oxygen-vacancy–fluorine complex near the interface of an amorphous HfO2 film on amorphous InGa3Zn2O8 (2.0 Å into the amorphous HfO2 from interface 1) was studied in HSE06 (remark: one site in one model; includes a wider rearrangement of the stack; a lower state of another sort isn't counted; a lower structure may be missing; not checked against measurements), where its F dissociation energy to interstitial F 4.0 Å into a-HfO2, EF at the VBM of a-InGa3Zn2O8 equals 0.39 eV and its binding energy versus interstitial F 4.0 Å into amorphous HfO2, positive if bound, EF at the center of the a-InGa3Zn2O8 band gap equals 0.39 eV.